First-principles data

compound; space group; case; theory; remark; result
Ti2NbSi2; P4/mbm; Sc substituting for Ti, 1 in 12; GGA-PBEsol; -; density of states within about 0.4 eV of the Fermi level 0.542 states/eV per atom
tetragonal TiRu5Al4; P4/mmm, #123; neutral Al vacancy defect (site 2 of 2), 40 atoms per supercell, pure elements as reference; HSE; doubtful: it includes the strain energy of another functional's geometry; formation energy 5.6 eV
Ga5PSb4; I-4; Si substituting for Ga (next to 4 Sb), 1 in 20; PBEsol+D3(BJ); doubtful: it includes the strain energy of another functional's geometry; substitution energy 1.0 eV
Ti6VFe2Pt3N3; C2/m; -; r²SCAN; -; "mean distance from V to its 2 nearest neighbours 1.969 Å; mean distance from Fe to its 2 nearest neighbours 1.886 Å"
double perovskite Sr2CoReO6; -; neutral Sr vacancy defect, 30-site supercell; HSE; doubtful; "calculated widest gap near the Fermi level 0.777 eV; net spin moment of the cell 8 μB; largest spin moment on one atom 2.718 μB"
(100)-oriented tetragonal Pt2ZnGa2 surface; P4/mbm, #127; 3.5 Å thick film; HISS; -; calculated band gap 0.0 eV
trigonal GaAl3N2As2; P3m1, #156; -; HSE; -; density of states within about 0.4 eV of the Fermi level 0.070 states/eV per atom
(11-20)-oriented hexagonal Ti4InGeC2 surface; P-6m2, #187; 6.2 Å thick film; r2SCAN+SOC; -; density of states within about 0.2 eV of the Fermi level 0.647 states/eV per atom
InGa4P3As2; I-4m2; Se substituting for As, 1 in 6; HSE; -; "calculated widest gap near the Fermi level 1.515 eV; calculated gap between filled and empty levels 0.000 eV"
(100)-oriented tetragonal Hf4Fe surface; I4/m, #87; 7.7 Å thick film; GGA-PBEsol; -; calculated band gap 0.0 eV
Sr4Mg3Zn2; -; thin film exposing the (110) face, ~8 Å thick, indexed on the ordered crystal's axes, outermost Zn replaced by Ga; HSE; -; calculated band gap 0.0 eV
PdAgF4; -; thin film exposing the (100) face, ~11 Å thick ({110} of the parent tetragonal lattice); r²SCAN; doubtful; work function 6.5 eV